Formula  Symmetry  Functional  Result
ordered YTe0.75S0.25  R-3m  HSE06  calculated band gap with SOC 0.00 eV
Tl6UO12  R-3  r2SCAN shifted to the HSE06 gap  long-wavelength refractive index 2.40; high-frequency dielectric constant 5.75; refractive index n (λ = 589 nm) 2.57; long-wavelength birefringence 0.021; Δn at 589 nm 0.142; direct absorption onset at α = 1 μm⁻¹ 1.63 eV
PrLuSe3  Cmcm  r2SCAN+rVV10  elastic tensor component C11 140 GPa; elastic tensor component C12 43.3 GPa; elastic tensor component C13 42.9 GPa; elastic tensor component C22 102 GPa; elastic tensor component C23 56.1 GPa; elastic tensor component C33 129 GPa
Mg2Rh  I4/mmm  r2SCAN  minimum magnesium–rhodium bond distance d_min 2.67 Å
CaCu6O8  Fm-3m  r2SCAN  colour parameter L* 53; a* 10; CIE 1976 b* coordinate -11; chroma (C*_ab) 15
Sc4Bi2AsTe  P2/m  r2SCAN+rVV10  density of electronic states at ε_F 0.33 per eV per atom
cubic RuO4  -  HSE06  calculated band gap E_g 3.56 eV
Ti3Nb3Ge4  Amm2  r2SCAN  R(450 nm) 48 %; R(550 nm) 50 %; R(633 nm) 50 %; R(650 nm) 51 %
K3Ca(PO4)2  C2/m  r2SCAN  effective mass of electrons at an angle of 6° to [101] 0.91 m₀; effective mass of electrons at an angle of 11° to [10−1] 8.8 m₀; electron effective mass along the b axis 8.9 m₀
Y3AuTe2  Fddd  r2SCAN+rVV10  density of electronic states at ε_F 0.70 per eV per atom
La2Pd4PtSn3  P-4m2  r2SCAN  volume 21.9 Å^3/atom
ordered MgIn0.5Ga4.5  P4/mmm  r2SCAN  average Mg Bader charge 1.57 e; average In Bader charge 0.22 e; average Ga Bader charge -0.37 e